Compound & Space group & Case & Functional & Result \\
\hline
MoCs₂OBr₅(100) surface & No. 107 & film 15.0 angstroms in thickness & r²SCAN & largest atomic spin magnetic moment 0.475 μ_B \\
SnCe₆Mg & No. 123 & - & PBEsol+SOC & largest atomic spin magnetic moment 0.684 μ_B; maximum absolute site-resolved orbital moment m_orb 0.290 μ_B \\
MnAg₂I₄ & No. 111 & - & LDA & largest atomic spin magnetic moment 4.619 μ_B \\
RhCoF₆(11-20) surface & No. 148 & film 7.4 angstroms in thickness & HSE & largest atomic spin magnetic moment 3.269 μ_B \\